Q: What does DFT-PBE give for a monoclinic VWSi4(110) slab in C2/m (8.9 Å thick)?
A: The electronic DOS in a window of about ±0.2 eV centered on the Fermi energy is 0.605 states/eV per atom.